Calculated properties

crystal & symmetry & system & theory & net magnetic moment [μB/atom] \\
\hline
orthorhombic NbVZr$_{2}$Ti$_{4}$As$_{4}$ & Amm2 & - & HSEsol & 0.12 \\
monoclinic K$_{6}$Fe$_{2}$O$_{5}$ & Cm & - & mTASK & 0.00 \\
cubic DyCuPb & F-43m & - & DFT (LDA) & 1.62 \\
orthorhombic Ti$_{2}$Au$_{3}$ & Cmcm & at the lattice parameters of Ti$_{2}$Pd$_{3}$ & DFT (r2SCAN) & 0.33 \\